Calculated properties

r2SCAN+rVV10 run on MoTiGaC [#164] finished: formation energy from the elements = -0.56 eV/atom
AM05 run on Co3Pt2Pd2Ni [#115] (remark: doubtful: it includes the strain energy of another functional's geometry) finished: formation energy from the elements = 0.02 eV/atom